First-principles data

amorphous Ga-Zn oxide (Ga:Zn = 2:1), 96 O atoms, defect-free, quenched sample 7 by DFT-r2SCAN (remark: not checked against measurements; a learned potential made the glass) -> initial-state O 1s core-level shift (CLS) from the mean binding energy of all O sites, averaged over the 3 with 2 Ga nearest neighbours -0.43 eV, mean initial-state O 1s core-level shift (CLS) of the 43 sites with 2 Ga and 1 Zn nearest neighbours, relative to the mean binding energy of all O sites -0.06 eV, mean initial-state O 1s core-level shift (CLS) of the 6 sites with 2 Ga and 2 Zn nearest neighbours, relative to the mean binding energy of all O sites 0.38 eV, initial-state O 1s core-level shift (CLS) from the mean binding energy of all O sites, averaged over the 25 with 3 Ga nearest neighbours 0.36 eV, mean initial-state O 1s core-level shift (CLS) of the 13 sites with 1 Ga and 2 Zn nearest neighbours, relative to the mean binding energy of all O sites -0.60 eV, mean initial-state O 1s core-level shift (CLS) of the 3 sites with 1 Ga and 3 Zn nearest neighbours, relative to the mean binding energy of all O sites -0.14 eV